- ordered Cd0.5Hg0.5Sn0.5Si0.5Bi2 (I-4, no. 82): r²SCAN density of states within about 0.4 eV of the Fermi level 0.147 states/eV per atom, highest zone-centre vibration of the computed cell 281.4 cm⁻¹, energy of mixing from Hg2SnSiBi4 and Cd2SnSiBi4 in the I-4 structure 1.455 meV/atom
- Cu10CoNi (I4/mmm, no. 139), fixed Ir10CoNi cell: GGA-PBEsol density of states within about 0.4 eV of the Fermi level 0.681 states/eV per atom, spin polarisation near the Fermi level -47.47 %, largest spin moment on one atom 1.759 μB
- TaRhNiMn (I-4m2): HSE (remark: doubtful: it relaxed to a cell whose proportions differ from the given one's by over 8%) density of states within about 0.4 eV of the Fermi level 0.339 states/eV per atom, largest spin moment on one atom 4.256 μB
- ordered Mg0.75Zn0.25ZrBi (I4mm, no. 107): DFT-LDA density of states within about 0.4 eV of the Fermi level 0.440 states/eV per atom